Simulation summary

| Crystal | Case | Method | Remark | ΔG‡ at 25 °C (maximum rise in G from the reactants or any prior minimum) [kJ mol⁻¹] |
|---|---|---|---|---|
| the aqueous cleavage of the Si-O bond of Si(OH)3-OH by H2F3⁻ | 3 further explicit waters, etchant at 1 mol/L, an alternative to the lowest path found, associative path | DLPNO-CCSD(T)/CBS//B3LYP-D4 plus ωB97M-V/SMD solvation | this method missed its lab check | 56.7 |